HSE06 run on alpha-quartz GeO2 (space group P3121), P on Ge's site next to interstitial H (remark: the host may rearrange around P_Ge–H_i(0)) finished: (+2/0) charge transition level above the VBM = 3.94 eV, (+2/0) charge transition level below the CBM = 1.61 eV